Computed values

Q: What does DFT (r2SCAN) give for lanthanum palladium phosphide (La3Pd4P4) in Immm?
A: The intensity reflection coefficient at 450 nm is 39 %, the intensity reflection coefficient at 550 nm is 43 %, the intensity reflection coefficient at 633 nm is 44 % and the intensity reflection coefficient at 650 nm is 44 %.